First-principles data

PbSb2O6-type SrSb2O6 (space group P-31m) | DFT (r2SCAN) | formation energy per atom -2.08 eV atom⁻¹
ScPdSi (space group Pnma) | DFT (r2SCAN) | crystal density 6.01 g/cm^3 | energy of cohesion 5.27 eV atom⁻¹ | density of states at the Fermi level 0.489 per eV per atom